{"formula": "Ca4Sb2O9", "sg": "P-3c1, #165", "xc": "DFT-HSE06", "mean atomic volume [Å³/atom]": 13.6}